Calculations on Ge on Ga's site in beta-Ga2O3 (space group C2/m) (in its lowest form at each charge) with HSE06 (remark: not checked against measurements) yield a ΔEf (q = +1, EF = E_VBM) at a hydrostatic volume change ΔV/V0 = -1.5% of -14 meV, a ΔEf (q = +1, EF = E_VBM) at a hydrostatic volume change ΔV/V0 = +1.5% of 13 meV, a strain-induced shift in formation energy under -2% in-plane biaxial strain on (001), q = +1, EF = E_VBM of -20 meV, a strain-induced shift in formation energy under +2% in-plane biaxial strain on (001), q = +1, EF = E_VBM of 114 meV, a change in defect formation energy at -1% strain under uniaxial stress along [100], charge state +1, Fermi level at the VBM of 0 meV and a change in defect formation energy at +1% strain under uniaxial stress along [100], charge state +1, Fermi level at the VBM of 1 meV.

Calculations on W on Hf's site next to interstitial O in HfZrO4 (space group Pc) (an ordered alloy, in its lowest form at each charge) with HSE06 (remark: not checked against measurements) yield a ΔEf (q = +2, EF = E_VBM) at a hydrostatic volume change ΔV/V0 = -1.5% of 43 meV, a ΔEf (q = +2, EF = E_VBM) at a hydrostatic volume change ΔV/V0 = +1.5% of -71 meV, a strain-induced shift in formation energy under -2% in-plane biaxial strain on (001), q = +2, EF = E_VBM of -88 meV, a strain-induced shift in formation energy under +2% in-plane biaxial strain on (001), q = +2, EF = E_VBM of -32 meV, a change in defect formation energy at -1% strain under uniaxial stress along [100], charge state +2, Fermi level at the VBM of 61 meV and a change in defect formation energy at +1% strain under uniaxial stress along [100], charge state +2, Fermi level at the VBM of -67 meV.

With HSE06, we obtain for copper at the gallium position neighboring an arsenic vacancy in cubic GaAs (lowest-energy configuration for each charge state) a ΔEf (q = -1, EF = E_VBM) at a hydrostatic volume change ΔV/V0 = -1.5% of -106 meV, a ΔEf (q = -1, EF = E_VBM) at a hydrostatic volume change ΔV/V0 = +1.5% of 84 meV, an E_f(ε) − E_f(0) for charge state q = -1 with EF at the VBM, biaxial strain ε = -2% in the (001) plane, most favorable orientation of -412 meV, an E_f(ε) − E_f(0) for charge state q = -1 with EF at the VBM, biaxial strain ε = +2% in the (001) plane, most favorable orientation of -104 meV, a ΔE_form (-1% strain, uniaxial stress ∥ [110], q = -1, EF at VBM, most stable orientation) of -177 meV and a ΔE_form (+1% strain, uniaxial stress ∥ [110], q = -1, EF at VBM, most stable orientation) of -32 meV.

With HSE06, we obtain for nitrogen in an interstitial position in 3C-SiC (lowest-energy configuration for each charge state) (remark: the spin is unsure; not checked against measurements) a ΔEf (q = +1, EF = E_VBM) at a hydrostatic volume change ΔV/V0 = -1.5% of 228 meV, a ΔEf (q = +1, EF = E_VBM) at a hydrostatic volume change ΔV/V0 = +1.5% of -221 meV, an E_f(ε) − E_f(0) for charge state q = +1 with EF at the VBM, biaxial strain ε = -2% in the (001) plane, most favorable orientation of 142 meV, an E_f(ε) − E_f(0) for charge state q = +1 with EF at the VBM, biaxial strain ε = +2% in the (001) plane, most favorable orientation of -577 meV, a ΔE_form (-1% strain, uniaxial stress ∥ [110], q = +1, EF at VBM, most stable orientation) of 72 meV and a ΔE_form (+1% strain, uniaxial stress ∥ [110], q = +1, EF at VBM, most stable orientation) of -149 meV.

With HSE06, we obtain for arsenic at the oxygen position in α-Al2O3 (space group No. 167) (lowest-energy configuration for each charge state) (remark: not checked against measurements) a ΔEf (q = -1, EF = E_VBM) at a hydrostatic volume change ΔV/V0 = -1.5% of 551 meV, a ΔEf (q = -1, EF = E_VBM) at a hydrostatic volume change ΔV/V0 = +1.5% of -544 meV, a strain-induced shift in formation energy under -2% in-plane biaxial strain on (001), q = -1, EF = E_VBM of 1142 meV, a strain-induced shift in formation energy under +2% in-plane biaxial strain on (001), q = -1, EF = E_VBM of -1354 meV, a ΔE_form (-1% strain, uniaxial stress ∥ [100], q = -1, EF at VBM, most stable orientation) of 182 meV and a ΔE_form (+1% strain, uniaxial stress ∥ [100], q = -1, EF at VBM, most stable orientation) of -250 meV.

With HSE06, we obtain for copper at the silicon position in zinc-blende Si0.5Ge0.5 (atomically ordered alloy, global-minimum geometry for each charge state q) (remark: not checked against measurements) a ΔEf (q = -2, EF = E_VBM) at a hydrostatic volume change ΔV/V0 = -1.5% of -3 meV, a ΔEf (q = -2, EF = E_VBM) at a hydrostatic volume change ΔV/V0 = +1.5% of -1 meV, an E_f(ε) − E_f(0) for charge state q = -2 with EF at the VBM, biaxial strain ε = -2% in the (001) plane, most favorable orientation of -299 meV, an E_f(ε) − E_f(0) for charge state q = -2 with EF at the VBM, biaxial strain ε = +2% in the (001) plane, most favorable orientation of -499 meV and a ΔE_form (+1% strain, uniaxial stress ∥ [110], q = -2, EF at VBM, most stable orientation) of -119 meV.

With HSE06, we obtain for phosphorus at the silicon position neighboring hydrogen in an interstitial position in alpha-quartz SiO2 (lowest-energy configuration for each charge state) (remark: not checked against measurements) a hydrostatic strain-induced shift in formation energy for charge state q = 0 at ΔV/V = -1.5% of 8 meV, a hydrostatic strain-induced shift in formation energy for charge state q = 0 at ΔV/V = +1.5% of -6 meV, a formation energy at -2% (001) biaxial strain relative to the unstrained crystal, q = 0 of 6 meV, a strain-induced shift in formation energy for the lowest-energy defect orientation, uniaxial stress along [100], -1% strain, q = 0 of -29 meV and a strain-induced shift in formation energy for the lowest-energy defect orientation, uniaxial stress along [100], +1% strain, q = 0 of -33 meV.

With HSE06, we obtain for lithium at the zinc position neighboring zinc on the gallium site in monoclinic ZnGaInO4 (space group No. 10) (cation-ordered cell, minimum-energy defect configuration for every charge state) (remark: the supercell may bias an open shell's anisotropy; not checked against measurements) a ΔEf (q = +1, EF = E_VBM) at a hydrostatic volume change ΔV/V0 = -1.5% of 92 meV, a ΔEf (q = +1, EF = E_VBM) at a hydrostatic volume change ΔV/V0 = +1.5% of -106 meV, a strain-induced shift in formation energy under -2% in-plane biaxial strain on (001), q = +1, EF = E_VBM of -16 meV, a change in defect formation energy at -1% strain under uniaxial stress along [100], charge state +1, Fermi level at the VBM of -5 meV and a change in defect formation energy at +1% strain under uniaxial stress along [100], charge state +1, Fermi level at the VBM of 4 meV.